Computed values

| Formula | Symmetry | Theory | Result |
|---|---|---|---|
| cubic SrCaRh4 | F-43m, No. 216 | r2SCAN | theoretical band gap Eg 0.00 eV |
| In2GaCrCl6 | R-3 | r2SCAN+U+rVV10 | splitting between the top valence band and the next same-spin band 0.08 eV |
| orthorhombic CaRhGe3 | Cmmm, No. 65 | r2SCAN | Rh 4d orbital occupancy per atom 8.5; barycentre of the filled part of the Rh 4d band referenced to the Fermi energy -2.98 eV; Ge 4s orbital occupancy per atom 1.5; barycentre of the filled part of the Ge 4s band referenced to the Fermi energy -8.77 eV; Ge 4p orbital occupancy per atom 2.9; barycentre of the filled part of the Ge 4p band referenced to the Fermi energy -3.23 eV |
| CsRb2GeF7 | P4/mbm | r2SCAN shifted to the HSE06 gap | n∞ 1.46; high-frequency dielectric constant 2.12; refractive index at 589 nm 1.46; static electronic birefringence 0.006; double refraction for 589 nm light 0.006; Abbe no. 99 |